crystal & symmetry & functional & result \\
\hline
BePH & C2/m & r2SCAN+SOC & spin-splitting energy ΔE (VB) 0.00 meV; k-linear spin-splitting coefficient of the valence band 0.00 eV Å; conduction band spin-splitting energy 0.00 meV; conduction band spin splitting parameter αc 0.00 eV Å \\
SrPd3Ge2 & Imma & r²SCAN & reflection dip wavelength λ_dip 720 nm; reflectance at the dip 44 % \\